| Compound | Space group | Theory | Field gradient Vzz (N) [×10²¹ V/m²] | Field gradient's asymmetry (N) | Quadrupole coupling size (N) [MHz] | Highest NQR line (N) [MHz] |
|---|---|---|---|---|---|---|
| Rb₅N₂I₄ | P2/m, monoclinic | r2SCAN+rVV10 | 9.80 | 0.01 | 4.84 | 3.64 |